Simulation summary

Within rev-vdW-DF2, an ordered monolayer of the phosphonic acid C12H27O3P (R-PO(OH)2 → RPO3* + H2, R = dodecyl) on clean Ir(111) (5.24 molecules per nm², 1 per cell) (remark: not checked against measurements; a thicker slab probably binds a little more strongly) is found to have a reaction energy per molecule (from the uncoated surface and the gas, negative if favourable) of -1.78 eV and a reaction energy per area (from the uncoated surface and the gas, negative if favourable) of -9.3 eV/nm². Within HSE06 on r2SCAN+rVV10 geometries, gallium-doped ZrO2, monoclinic P21/c polymorph, 6.25% cation-site substitution, 1.56% of O sites vacant as compensation (clamped to the polar phase's (001) plane at -2% biaxial strain, in its own lowest orientation, one quasi-random Zr30Ga2O63 cell) (remark: not checked against measurements) is found to have a highest filled level relative to the polar Pca21 film's (aligned at the anions) of -0.10 eV and a lowest empty level relative to the polar Pca21 film's (aligned at the anions) of -0.15 eV. Within HSE06, the (Mn_Ga + B_Ga) complex in gallium nitride (charge +2, spin 1, about Cs symmetry, nucleus: Ga with 4 N at 1.93 to 2.02 Å, 3.2 Å from the atom with the most spin, mean of 2 alike) (remark: the isotropic part lacks core polarization) is found to have a principal ⁶⁹Ga hyperfine value (smallest in size) of 18.9 MHz, a principal ⁶⁹Ga hyperfine value (middle in size) of 19.0 MHz and a principal ⁶⁹Ga hyperfine value (largest in size) of 23.5 MHz. Si-doped layered hexagonal Al0.75Sc0.25N with charge-compensating cation vacancies (Si on 6.25%, vacancies on 2.08% of cation sites), layers held flat (clamped to the wurtzite phase's (0001) plane at -2% biaxial strain, one quasi-random Al32Sc12Si3N48 cell) was studied in r2SCAN+rVV10 (remark: not checked against measurements), where its energy relative to the wurtzite film equals 418.3 meV per formula unit.